DFT results

We ran WC on the γ-cesium lead iodide (0 1 0) surface (film 4.9 angstroms in thickness) (remark: doubtful: it includes the strain energy of another functional's geometry) and found that its E_surf is 0.2 J/m^2.